tetragonal As1 Ca1 K1 (P4/nmm); DFT (PBEsol); c33 38.92 GPa; c44 6.21 GPa; Poisson's ratio (Voigt–Reuss–Hill average) 0.299; longitudinal sound velocity vl (polycrystalline) 3.815 km/s; aggregate shear-wave velocity VS 2.043 km/s; Debye temperature from elastic constants 212.9 K
monoclinic As2 Be2 Ge2 P1 Sb1 (C2); r2SCAN meta-GGA; E_form -0.18 eV per atom
(001)-oriented tetragonal Ni4 S1 surface (P-421c), 10.0 Å slab; r2SCAN meta-GGA; DOS near EF (about ±0.2 eV) 1.134 states/eV per atom
(010)-oriented monoclinic Ag1 Cl7 Rb2 surface (C2/m), 10.3 Å slab; HSE06 hybrid DFT; valence band maximum below the vacuum level 7.68 eV
hexagonal Ga1 Ru1 Sc1 (P-62m), neutral Ga vacancy (VGa) (next to 6 Ru and 3 Sc), 27-atom supercell; r2SCAN meta-GGA; avg. 1NN radial relaxation around the defect (+ outward, − inward) -0.109 Å; largest atomic shift in the host crystal 0.408 Å
beta-Ti3Au (Pm-3n), Ta substituting for Au (TaAu), 1 out of 8; r2SCAN+SOC (remark: doubtful: it includes the strain energy of another functional's geometry); substitution energy E_sub 2.36 eV
monoclinic Ge4 Lu1 Sc3 (Cm); DFT (PBEsol); cell volume per atom 19.1 Å^3/atom
rhombohedral Al2 As7 Ga1 In4 (R3m), neutral In vacancy (VIn) (site 3 of 4), 42-atom supercell; DFT (PBEsol) (remark: doubtful: the moment doesn't fit the electron count, so bands are partly filled on this k-mesh); net spin magnetic moment per cell 0.518 Bohr magnetons; highest spin magnetic moment among all atomic sites 0.045 Bohr magnetons